Formula; Space group; System; Functional; Remark; Result
Cu2Sb; P4/nmm; -; DFT (PBEsol); -; density of states within about 0.2 eV of the Fermi level 0.286 states/eV per atom
trigonal Ga2NP; P3m1, #156; -4.5% biaxial strain in the (0001) plane, other dimensions held; DFT (PBE); -; "density of states within about 0.2 eV of the Fermi level 0.091 states/eV per atom; energy relative to the unstrained cell 55.93 meV/atom; mean in-plane stress, positive in tension -13.16 GPa"
trigonal TaSnTe4; P3m1, #156; -; DFT-LDA; -; density of states within about 0.2 eV of the Fermi level 0.798 states/eV per atom
hexagonal CrMoN2; P63/mmc, #194; -; DFT (PBEsol); doubtful; density of states within about 0.2 eV of the Fermi level 0.619 states/eV per atom
Pr3InC; Pm-3m; -; PBE+D4+U; -; "density of states within about 0.2 eV of the Fermi level 0.580 states/eV per atom; spin polarisation near the Fermi level 4.84 %; largest spin moment on one atom 1.942 μB"
tetragonal Hf2Ru3N5; I4/mmm, #139; -; DFT-LDA; -; "density of states within about 0.2 eV of the Fermi level 0.833 states/eV per atom; spin polarisation near the Fermi level 1.27 %; largest spin moment on one atom 0.222 μB"
rhombohedral Mo2RhNiAl4; R-3m, #166; at 12 GPa; revPBE; -; density of states within about 0.2 eV of the Fermi level 1.052 states/eV per atom
rutile VO2; P42/mnm, #136; -; DFT (PBEsol); -; "density of states within about 0.2 eV of the Fermi level 0.498 states/eV per atom; spin polarisation near the Fermi level 86.79 %; largest spin moment on one atom 1.001 μB"